Calculated properties

Compound  Space group  System  expt.  Theory  Remark  Result
CuSrGe₃  I4mm  -  -  DFT (PBEsol)  -  line resistivity at 8 nm linewidth and 300 K (square cross-section) 23.6 μΩ cm
MoNbRbO₆  Cc  -  -  r²SCAN, of the electrons alone, at long wavelengths  -  refractive index 2.099; optical anisotropy Δn 0.125
Pd₂IrLi₃  P3̄m1  -  -  DFT (r2SCAN)  -  volume 13.5 Å3/atom
AgNO3·H2O  C2  -  -  r²SCAN+D4, averaged at 300 K  -  ⟨mh*⟩ 2.98 m_0
AgNa₃Br₄  Pm3̄m  -  -  r²SCAN+rVV10  -  mass density 4.14 g cm⁻³; energy relative to the most stable decomposition products 6 meV per atom; cohesive energy of the solid 3.02 eV/atom
Sn₂ScCsO₆  C2/m  -  -  r²SCAN+rVV10  -  net spin moment 0.00 μB per atom
IrSrN  P4/mmm  -  -  DFT (r2SCAN)  -  minimum plasma energy over polarizations 1.62 eV; solar absorptivity of a planar surface 46 %; −ε1/ε2 at 633 nm 0.54; reflectance at 633 nm 53 %; visible light transmittance of a film 10 nm thick 54 %
TlTaCl6  R-3  -  -  r²SCAN+rVV10  -  net spin moment 0.00 μB per atom
Cd₂Nb₃Li₉  P4/mmm  -  -  DFT (PBEsol)  -  mass density 3.73 g cm⁻³; Fermi-level density of states 0.57 per eV per atom
Bi₂ZnBa₂  Ibam  -  -  r²SCAN+rVV10  -  ΔHf -0.94 eV/atom
SrAgO₂  Cmcm  -  -  r²SCAN+rVV10  -  ΔHf -1.64 eV/atom
Li₃Ge  Fm3̄m  -  -  r²SCAN, harmonic  -  r2SCAN frequency of the lowest optical mode at Γ (negative values denote imaginary frequencies) 220 1/cm; highest Γ-point phonon frequency without LO-TO splitting (r2SCAN) 398 1/cm; minimum r2SCAN phonon frequency at cell-doubling zone-boundary points (negative if imaginary) 86 1/cm; phonon ω_min (r2SCAN, negative if imaginary, else 0) 0 1/cm; ω_max (r2SCAN) 433 1/cm; r²SCAN mean phonon frequency 263 1/cm
HfZrS6  Pm  -  -  HSE06+D3  -  volume 19.7 Å3/atom
AlLuC  Cmcm  -  -  r²SCAN+rVV10  -  ΔHf -0.58 eV/atom
Ho₂SeS₂  Immm  -  -  strained cells' stresses (PBEsol)  -  longitudinal elastic modulus (AMSET input) 93 GPa
AuK₂H₃  C2/c  -  -  an independent-particle absorption spectrum (r²SCAN, shifted to HSE06's gap)  by direct transitions alone, 0.04 eV above the indirect gap  threshold energy hν for an absorption coefficient of 1 per micron 1.85 eV
Ga₂Ca₂As₂S  P3̄m1  -  -  DFT (r2SCAN)  -  highest Γ-point phonon frequency without LO–TO splitting 283 1/cm; strongest IR peak wavenumber 224 1/cm; IR intensity ratio I_max/ΣI 47 %; maximum IR mode intensity 1326 km/mol per formula unit; ΣI_IR/V (all modes) 17.74 km/mol per Å³
AlTaSc₂C₂  P6₃/mmc  -  -  DFT (PBEsol)  -  mass density 6.12 g cm⁻³; Fermi-level density of states 0.43 per eV per atom
CaAs₃  C2/m  -  -  DFT (r2SCAN)  -  net spin moment 0.00 μB per atom
Rb2NaScCl6  Fm-3m  -  -  r²SCAN+rVV10  -  mass density 2.77 g cm⁻³; energy relative to the most stable decomposition products -11 meV per atom; cohesive energy of the solid 3.91 eV/atom
LaPbKCl₆  P6̄  -  -  r²SCAN+rVV10  -  volume 25.4 Å3/atom
wurtzite cobalt(II) oxide  P6₃mc  -  CoO (Fm-3m): density = 6.44 g/cm³ (single crystal, 298 K), cohesive energy = 911.8 kJ/mol (standard enthalpy of atomisation at 298 K)  DFT (r2SCAN)  -  mass density 5.40 g cm⁻³; cohesive energy of the solid 4.89 eV/atom
AgSrH  Cmcm  -  -  DFT (r2SCAN)  -  net spin moment 0.00 μB per atom
RbBaLaTi3O9  Cm  gap: HSE06, wavelength: 1550, thickness: 500  -  r²SCAN with independent particles and HSE06's gap, where absorption reaches 1 per μm  by direct transitions alone, 0.82 eV above the indirect gap  threshold energy hν for an absorption coefficient of 1 per micron 4.02 eV